Simulation summary

trigonal Al3Zn3Dy4As9 (#164) by r²SCAN => volumetric mass density 6.03 g cm⁻³
triclinic Al2Mg3BaSi2O10F2 (#2) by r²SCAN => volumetric mass density 3.53 g cm⁻³, energy relative to competing phases -27 meV atom⁻¹, atomization energy per atom 6.04 eV per atom
CaY2C6 (I4/mmm) by r²SCAN => volumetric mass density 3.72 g cm⁻³, energy relative to competing phases 76 meV atom⁻¹, atomization energy per atom 6.50 eV per atom, density of states at the Fermi level 0.21 per eV per atom
triclinic Ga4Zn6OsNi13 (#1) by r²SCAN => volumetric mass density 9.64 g cm⁻³, energy relative to competing phases 66 meV atom⁻¹, atomization energy per atom 3.93 eV per atom, density of states at the Fermi level 0.44 per eV per atom
Ca2ZrO4 (Pbam) by r²SCAN => volumetric mass density 4.23 g cm⁻³, energy relative to competing phases -7 meV atom⁻¹, atomization energy per atom 6.52 eV per atom
tetragonal ZrSiO4 (zirconium(IV) silicate) (#141) by r²SCAN => volumetric mass density 4.63 g cm⁻³, energy relative to competing phases -40 meV atom⁻¹, atomization energy per atom 7.04 eV per atom; vs lab value: density 4.7 g/cm³ (α)
monoclinic Ag33Sr20 (#8) by r2SCAN+rVV10 => volumetric mass density 6.03 g cm⁻³, energy relative to competing phases 29 meV atom⁻¹, atomization energy per atom 2.94 eV per atom, density of states at the Fermi level 0.39 per eV per atom
rhombohedral dibismuth tritelluride by r²SCAN => volumetric mass density 7.28 g cm⁻³, atomization energy per atom 2.55 eV per atom; vs lab value: density 7.7 g/cm³ (300 K), cohesive energy 2.34 eV per atom (heats of formation)
Ba2YPaO6 (Fm-3m) by r2SCAN+rVV10 => volumetric mass density 6.80 g cm⁻³, energy relative to competing phases 36 meV atom⁻¹, atomization energy per atom 6.94 eV per atom
monoclinic FeAl7BAs9O36 (#5) by r2SCAN+U => volumetric mass density 3.45 g cm⁻³, energy relative to competing phases 14 meV atom⁻¹
hexagonal Cu2Ni3Y (#191) by r²SCAN => volumetric mass density 7.95 g cm⁻³, energy relative to competing phases 6 meV atom⁻¹, atomization energy per atom 4.56 eV per atom, density of states at the Fermi level 0.65 per eV per atom
GeSi2N4 (R-3) by r²SCAN => volumetric mass density 3.99 g cm⁻³, energy relative to competing phases -4 meV atom⁻¹, atomization energy per atom 5.54 eV per atom
trigonal Al7ScP8 (#156) by r2SCAN+rVV10 => volumetric mass density 2.37 g cm⁻³, energy relative to competing phases 106 meV atom⁻¹, atomization energy per atom 4.43 eV per atom
Al2Te3 (Cc) by r²SCAN => volumetric mass density 4.43 g cm⁻³, energy relative to competing phases 15 meV atom⁻¹, atomization energy per atom 3.34 eV per atom; vs lab value: Al2Te3 (hexagonal, P63mc): density 4.5 g/cm³; Al2Te3 (phase not stated): cohesive energy 3.36 eV per atom (heats of formation)
anti-K2NiF4-type Ca4As2O by r²SCAN => volumetric mass density 3.42 g cm⁻³, energy relative to competing phases -51 meV atom⁻¹, atomization energy per atom 4.37 eV per atom
tetragonal FeBa2O3I (#129) by r2SCAN+rVV10 => volumetric mass density 5.88 g cm⁻³, energy relative to competing phases 31 meV atom⁻¹, atomization energy per atom 5.18 eV per atom
orthorhombic Cu4Y3Si4 (#71) by r²SCAN => volumetric mass density 5.71 g cm⁻³, energy relative to competing phases 13 meV atom⁻¹, atomization energy per atom 4.91 eV per atom, density of states at the Fermi level 0.20 per eV per atom
chalcopyrite ZnSiSb2 by r²SCAN => volumetric mass density 5.10 g cm⁻³, energy relative to competing phases 47 meV atom⁻¹, atomization energy per atom 2.82 eV per atom
orthorhombic VAlZnO5 (#58) by r²SCAN => volumetric mass density 3.77 g cm⁻³, energy relative to competing phases 85 meV atom⁻¹, atomization energy per atom 5.49 eV per atom
Na2La14Ge7Te8 (C2/m) by r²SCAN => volumetric mass density 5.54 g cm⁻³, energy relative to competing phases 118 meV atom⁻¹, atomization energy per atom 4.65 eV per atom, density of states at the Fermi level 0.18 per eV per atom
cubic AlZrMgLi (#216) by r²SCAN => volumetric mass density 3.27 g cm⁻³, energy relative to competing phases 256 meV atom⁻¹, atomization energy per atom 3.18 eV per atom, density of states at the Fermi level 0.30 per eV per atom
orthorhombic Ir2Nb3B4 (#71) by r²SCAN => volumetric mass density 11.46 g cm⁻³, energy relative to competing phases 79 meV atom⁻¹, atomization energy per atom 7.16 eV per atom, density of states at the Fermi level 0.44 per eV per atom
CoNiBeGe (F-43m) by r²SCAN => volumetric mass density 7.92 g cm⁻³, energy relative to competing phases 54 meV atom⁻¹, atomization energy per atom 4.50 eV per atom, density of states at the Fermi level 0.22 per eV per atom
monoclinic CdPbTlBr5 (#14) by r2SCAN+rVV10 => volumetric mass density 5.97 g cm⁻³, energy relative to competing phases 69 meV atom⁻¹, atomization energy per atom 2.75 eV per atom